Computed values

Si_3≡Si• + F near the HfSiO<sub>4</sub>/Si(001) interface, 0.7 Å into the Si from interface 1, the upper (001) face of Si against HfSiO4 by r2SCAN (remark: one site in one model; the site was built around H, so may be tight; a lower structure may be missing; not checked against measurements) => BE w.r.t. interstitial F at 8.0 Å into Si (BE > 0 if bound, E<sub>F</sub> = E<sub>VBM</sub> of Si) 2.45 eV, binding energy relative to interstitial F at a depth of 8.0 Å in the Si (positive if bound) with the Fermi level at Si midgap 2.83 eV, fluorine binding energy relative to its interstitial position 8.0 Å into the silicon (Fermi energy at the conduction-band minimum of Si, positive if favourable) 2.79 eV